Computed values

* ordered In0.5Ga0.5Te (space group Pm): PBE+D3(BJ) cell parameter a 7.262 angstrom, unit-cell edge length b 4.185 angstrom, unit cell dimension c 8.807 angstrom, ρ 5.674 g/cm³, mean nearest-neighbour distance 2.648 angstrom, interaxial angle β in the conventional cell 105.9 degrees
* Al7Cu (space group Cmmm): PBE cell parameter a 7.862 angstrom, unit-cell edge length b 11.51 angstrom, unit cell dimension c 2.799 angstrom